Computed values

1. In₂Cr₂C (P3̄m1): DFT-r2SCAN largest local moment 2.09 Bohr magnetons, magnetic polarization J 0.00 T, abs(P(EF)) 0.00 %, energy change from FM to the most stable non-FM ordering -59.7 meV per magnetic atom